rev-vdW-DF2//r2SCAN+rVV10 predicts that the reaction O-H* + Hf(NMe2)4 → O-Hf(NMe2)3* + HNMe2 (Hf(NMe2)4 = tetrakis(dimethylamido)hafnium) at a full inhibitor layer of (dimethylamino)trimethylsilane (bound by SiMe3(NMe2) + H* → SiC3H9* + C2H7N; 3.1 per nm²) on m-HfO2(-111) with surface hydroxyls present as bridging OH (2.3 nm⁻²) and terminal OH (2.3 nm⁻²) (1.31 nm² of surface per supercell) (remark: not checked against measurements; from a constrained structure, not a true saddle) has a transition-state energy (relative to the separated reactants) of 4.20 eV, an activation barrier (from the adsorbed state) of 4.78 eV and a shift of the transition-state energy by the inhibitor (inhibited less uninhibited surface, each at its best site) of 6.30 eV.